Simulation summary

compound, functional, remark, ΔE_sub of C relative to the most stable C state there [eV], energy difference between interstitial C and the most stable state of C there [eV]
C diffusion along the Σ9 (221)[1-10] symmetric tilt grain boundary in fcc Ag, r²SCAN, this method missed its lab check, 0.49, 0.00